Simulation summary

| crystal | symmetry | method | heat of formation [eV/atom] |
|---|---|---|---|
| K3ScO2I2 | P-1 | r2SCAN | -2.3 |
| PaHfRu2 | No. 225 | r2SCAN | -0.4 |
| Rb2CuAgC4 | No. 139 | r2SCAN | 0.3 |
| CsAgCl3 | No. 221 | r2SCAN+rVV10 | -1.4 |